Calculated properties

r²SCAN gives tetragonal LaFeSi (space group P4/nmm) a shear modulus of 31 GPa and a Young's modulus of 79 GPa.